(GaxAl1−x)2Se3 (x = 0.75) [Cc], randomly mixed alloy
functional: r2SCAN meta-GGA
mixing energy: 1.3 meV/atom
interaction parameter: 0.017 eV per shared site
density: 4.68 g/cm³
volume above Vegard's law: -0.2 %

CdSnxGe1−xAs2 (x = 0.5) [I-42d], randomly mixed alloy
functional: r2SCAN+rVV10
mixing energy: 5.6 meV/atom
interaction parameter: 0.090 eV per shared site
density: 5.62 g/cm³
volume above Vegard's law: 0.0 %

GaP1−xAsx (x = 0.636) [F-43m], randomly mixed alloy
functional: r2SCAN meta-GGA
mixing energy: 5.7 meV/atom
interaction parameter: 0.049 eV per shared site
density: 4.90 g/cm³
volume above Vegard's law: -0.1 %

Sc5Ge1.5Ga1.5 [P63/mcm], random alloy
functional: r2SCAN meta-GGA
mixing energy: -10.1 meV/atom
interaction parameter: -0.108 eV per shared site
density: 4.43 g/cm³
volume above Vegard's law: 0.0 %